Computed values

When a Ta dopant on a Sc site (14-fold site) in Sc4Pt2NiZn (R-3m, rhombohedral) (1 out of 16) is calculated with r2SCAN, the substitution energy E_sub is 1.50 eV.
We ran LDA on a P dopant on a Ge site (site 1 of 6) in ordered Sn0.2Ge0.6Si0.2 (Cm, monoclinic) (1 out of 18) (remark: doubtful: it includes the strain energy of another functional's geometry) and found that its substitution energy E_sub is 0.38 eV.
We ran optB88-vdW on a W dopant on a Ti site in Hf2Nb2TiC5 (R3m, rhombohedral) (1 out of 4) (remark: doubtful: it includes the strain energy of another functional's geometry) and found that its substitution energy E_sub is 1.52 eV.
We ran BEEF-vdW on a Zn dopant on an Al site in Nb3Al2C (P4132, cubic) (1 out of 8) and found that its substitution energy E_sub is 0.39 eV.
When Au substituting for Ni in PtPd4Ni4 (I4/mmm) (1 in 12) is calculated with r2SCAN+rVV10, the substitution energy E_sub is 0.05 eV.
We ran HSE06 on a S dopant on a Te site in ScPd5Te (P4/mmm, tetragonal) (1 out of 4) and found that its substitution energy E_sub is 0.66 eV.
When a Pb dopant on an Al site in Ga2AlSb3 (P31m, trigonal) (1 out of 6) is calculated with PBEsol (remark: doubtful), the substitution energy E_sub is 1.05 eV.
When a Zn dopant on a Mg site in MgLaYAg (P4mm, tetragonal) (1 out of 8) is calculated with PBEsol, the substitution energy E_sub is -0.41 eV.